Simulation summary

VSn3S3Se5 in Pm | rVV10 | cell parameter a: 5.980 Å | b: 3.787 Å | c-axis lattice parameter: 13.25 Å | mass density: 4.976 g/cc | ⟨dNN⟩: 2.590 Å | lattice angle β of the conventional cell: 92.36 degrees
Co5NiB2 in Pmn21, substitutional phosphorus impurity at the boron site (P_B) (site 2 of 2), 1/8 substitution | PBEsol+DMFT | largest local d moment surviving at long times in the paramagnet: 0.549 Bohr magnetons | largest unscreened (instantaneous) d-shell local moment: 1.520 Bohr magnetons
CsVSe2 (001) in C2/c, slab thickness = 10.6 Å | r²SCAN | highest spin moment of any atom: 1.944 Bohr magnetons
Sc4SiSe3 in I4/mmm | SevenNet-0 (machine-learned potential) (remark: without LO-TO splitting) | maximum zone-center phonon frequency (no LO-TO splitting): 360 cm-1
TaWMo2P4 in P3m1 | HSE06 | theoretical VBM–CBM gap: 0.00 eV
MnAl2 in Cmcm, substitutional zinc impurity at the aluminum site (Zn_Al) (next to 6 Al and 6 Mn), 1/24 substitution | HSE06 (remark: not the ground state; doubtful) | substitution energy E_sub: 0.21 eV
MgCu2SiSe3Te (010) in Cm, slab thickness = 4.1 Å | PBEsol+U (remark: doubtful: it includes the strain energy of another functional's geometry) | surface energy γ: 0.45 J/m^2
Zn2NBr in Pna21, (100) surface, 12.4 Å film | SOGGA | valence band maximum below the vacuum level: 5.62 eV
CaMg2Ir in Cmcm, substitutional lead impurity at the magnesium site (Pb_Mg), 1/16 substitution | HSE06 | substitution energy E_sub: -0.02 eV
rock-salt SrO in Fm-3m | GGA-PBEsol | cell parameter a: 5.134 Å; vs measured: a = 5.14 Å
Co2NiCu (100) in I-4m2, slab thickness = 5.3 Å | HSE06 (remark: doubtful: the run may have ended in a false, metastable or unconverged electronic or spin state) | WF: 4.38 eV
ZrTeS4, substitutional selenium impurity at the sulfur site (Se_S) (next to 2 Te and 1 Zr) in a sheet, 1/48 substitution | GGA-PBEsol | valence band maximum below the vacuum level: 6.03 eV
ordered AgInS0.5Se1.5 in C2, substitutional germanium impurity at the indium site (Ge_In), 1/8 substitution | HSE06 | theoretical maximum gap around the Fermi energy: 0.695 eV | theoretical HOMO-LUMO energy gap ΔEHL: 0.000 eV
CaAg2ZnF8 (010) in C2/m, slab thickness = 3.4 Å | GGA-PBEsol | mean density of states in a window of roughly ±0.2 eV centred on EF: 0.667 states/eV per atom
Ba3ScTi2O9 in P-3m1, neutral Sc-on-Ti antisite, 30-atom cell, from the pure elements | GGA-PBEsol | defect formation enthalpy ΔHf: 1.87 eV
rhombohedral perovskite BiAlO3 | HSE06 | theoretical maximum gap around the Fermi energy: 4.090 eV | theoretical HOMO-LUMO energy gap ΔEHL: 4.090 eV